Calculated properties

Q: What does r2SCAN+rVV10 give for bis(ethylbenzene)molybdenum adsorbed on a full inhibitor layer of aniline (bound by aniline → C6H6N* + ½ H2; 2.6 per nm²), less one molecule per cell, on clean Mo(110) (surface cell area 1.54 nm²)?
A: The d(H_ads–Mo_surf), shortest is 1.89 angstrom, the d(C_ads–Mo_surf), shortest is 2.30 angstrom, the shortest Mo–Mo distance between the molecule and the surface is 2.63 angstrom, the vertical position of the precursor's Mo atom relative to the topmost non-hydrogen atom of the unperturbed layer, positive above is -0.1 angstrom and the net Bader charge of the adsorbed molecule is -0.73 e.

Q: What does r2SCAN+rVV10 give for H2 adsorbed on wurtzite CoO(0001) with 5.7 bridging OH per nm² (a model of cobalt's native oxide), carrying the product of MoCl5 → MoCl4* + Cl* (surface cell area 1.40 nm²) (remark: the precursor's own reaction is doubtful)?
A: The d(H_ads–Mo_surf), shortest is 2.28 angstrom and the net Bader charge of the adsorbed molecule is 0.01 e.